DFT results

tetragonal Cu2HgSnSe4 in I-4, +2% biaxial strain in the (001) plane, other dimensions held; PBEsol+D3(BJ); energy relative to the unstrained cell: 7.606 meV/atom; mean in-plane stress, positive in tension: 2.430 GPa
orthorhombic Hf2SnGeO8 in Immm, +1% biaxial strain in the (100) plane; PBE; energy relative to the unstrained cell: 2.311 meV/atom; mean in-plane stress, positive in tension: 3.054 GPa
tetragonal GeTiO4 in P-421m, +1.6% biaxial strain in the (001) plane; PET-OMAD-S (machine-learned potential); energy relative to the unstrained cell: 5.139 meV/atom; mean in-plane stress, positive in tension: 5.051 GPa
orthorhombic WMoAsP in Pmm2, +3% uniaxial strain along [010]; PET-OMat-S (machine-learned potential); energy relative to the unstrained cell: 11.77 meV/atom; uniaxial stress, positive in tension: 7.540 GPa
rhombohedral ZnIn5 in R32, -0.5% biaxial strain in the (0001) plane; PBEsol (remark: doubtful); energy relative to the unstrained cell: 0.308 meV/atom
Mg2TiGeO6 in R3, +1.6% biaxial strain in the (0001) plane; PBE; energy relative to the unstrained cell: 6.038 meV/atom; mean in-plane stress, positive in tension: 6.081 GPa
orthorhombic H2Mg2SiO5 in Imm2, +2% biaxial strain in the (001) plane, other dimensions held; MACE-MPA-0+D3(BJ) (machine-learned potential); energy relative to the unstrained cell: 5.421 meV/atom; mean in-plane stress, positive in tension: 3.562 GPa
monoclinic Hf2TiVO8 in P2/m, +4.5% shear strain between [001] and [010]; SevenNet-0 (machine-learned potential); energy relative to the unstrained cell: 5.811 meV/atom; shear stress: 3.588 GPa
trigonal Zn2SSe in P3m1, +2% biaxial strain in the (11-20) plane; Stillinger-Weber (force field); energy relative to the unstrained cell: 6.647 meV/atom; mean in-plane stress, positive in tension: 2.430 GPa
tetragonal In5Bi3 in I4/mcm, +0.75% uniaxial strain along [110]; SevenNet-0 (machine-learned potential); energy relative to the unstrained cell: 0.023 meV/atom; uniaxial stress, positive in tension: 0.047 GPa
SnO, 2D sheet, +1.2% biaxial strain in its plane; r²SCAN; energy relative to the unstrained cell: 2.742 meV/atom; mean in-plane stress, positive in tension: 1.001 N/m
orthorhombic GeSi3O8 in Cmmm, +1.5% biaxial strain in the (010) plane; rigid-ion Morse (force field); energy relative to the unstrained cell: 7.891 meV/atom; mean in-plane stress, positive in tension: 9.513 GPa
hexagonal TaN in P-62m, +3% biaxial strain in the (0001) plane; AM05; energy relative to the unstrained cell: 43.16 meV/atom; mean in-plane stress, positive in tension: 19.36 GPa
Ruddlesden-Popper Sr2SnO4 in I4/mmm, -0.5% biaxial strain in the (001) plane; CHGNet 0.3.0 (machine-learned potential); energy relative to the unstrained cell: 0.423 meV/atom; mean in-plane stress, positive in tension: -0.894 GPa
trigonal LaYO3 in P3m1, +1.5% biaxial strain in the (10-10) plane; MACE-MPA-0 (machine-learned potential); energy relative to the unstrained cell: 0.735 meV/atom; mean in-plane stress, positive in tension: 0.682 GPa
trigonal BaAlSiH in P3m1, -1.6% biaxial strain in the (0001) plane; PET-MAD-S 1.6 (machine-learned potential); energy relative to the unstrained cell: 4.406 meV/atom; mean in-plane stress, positive in tension: -2.134 GPa
orthorhombic InGaAsSb in Pmm2, +2.4% biaxial strain in the (100) plane, other dimensions held; PBE+D3; energy relative to the unstrained cell: 12.27 meV/atom; mean in-plane stress, positive in tension: 2.707 GPa
Ba2ZrTiO6 in Pmm2, -0.5% biaxial strain in the (010) plane; MACE-MPA-0 (machine-learned potential); energy relative to the unstrained cell: 0.553 meV/atom; mean in-plane stress, positive in tension: -1.233 GPa
hcp Al in P63/mmc, +3% shear strain between [1-100] and [11-20]; PET-OMAD-S (machine-learned potential); energy relative to the unstrained cell: 1.309 meV/atom; shear stress: 0.841 GPa
rhombohedral SnSiGe2 in R3m, -0.8% biaxial strain in the (0001) plane; GFN1-xTB (tight binding); energy relative to the unstrained cell: 1.334 meV/atom; mean in-plane stress, positive in tension: -0.972 GPa
monoclinic GeSiO4 in P2, -1% uniaxial strain along [001]; PBEsol; energy relative to the unstrained cell: 0.209 meV/atom; uniaxial stress, positive in tension: -0.560 GPa
Sr2NbTiO6 in P4/mmm, +2% uniaxial strain along [001]; PET-OMAD-S (machine-learned potential); energy relative to the unstrained cell: 4.333 meV/atom; uniaxial stress, positive in tension: 5.489 GPa
monoclinic Sc2InGaO6 in Cm, +1.5% uniaxial strain along [010]; MACE-MPA-0 (machine-learned potential); energy relative to the unstrained cell: 1.461 meV/atom; uniaxial stress, positive in tension: 2.541 GPa
NbP in I41md, -1% uniaxial strain along [110]; PET-OMAD-S (machine-learned potential); energy relative to the unstrained cell: 1.699 meV/atom; uniaxial stress, positive in tension: -3.418 GPa
wurtzite SiC, +0.75% biaxial strain in the (10-10) plane; PBEsol; energy relative to the unstrained cell: 1.944 meV/atom; mean in-plane stress, positive in tension: 4.045 GPa
hexagonal SnSiC2 in P63mc, -1% uniaxial strain along [0001]; PBEsol (remark: doubtful: it includes the strain energy of another functional's geometry); energy relative to the unstrained cell: -0.081 meV/atom
tetragonal ScAlN2 in P4/mmm, +1% biaxial strain in the (001) plane; WC; energy relative to the unstrained cell: 2.616 meV/atom; mean in-plane stress, positive in tension: 4.276 GPa
orthorhombic CoPt3Ni2Cu6 in Pmm2, +2.4% biaxial strain in the (100) plane, other dimensions held; EAM (force field); energy relative to the unstrained cell: 14.74 meV/atom; mean in-plane stress, positive in tension: 7.689 GPa
rhombohedral Mo2As2O in R-3m, +3% uniaxial strain along [0001], other dimensions held; PET-MAD-S 1.6 (machine-learned potential); energy relative to the unstrained cell: 7.935 meV/atom; uniaxial stress, positive in tension: 3.766 GPa
scheelite-type SmAsO4, -2.4% uniaxial strain along [100]; MACE-MPA-0 (machine-learned potential); energy relative to the unstrained cell: 3.400 meV/atom; uniaxial stress, positive in tension: -3.461 GPa
ScInN2 in P4/mmm, +1% uniaxial strain along [001]; PBE+D3(BJ)-ATM; energy relative to the unstrained cell: 0.852 meV/atom; uniaxial stress, positive in tension: 2.234 GPa
orthorhombic Ti2NbVSi4 in Pmmm, +3% biaxial strain in the (001) plane; PET-MAD-S 1.6 (machine-learned potential); energy relative to the unstrained cell: 13.06 meV/atom; mean in-plane stress, positive in tension: 4.767 GPa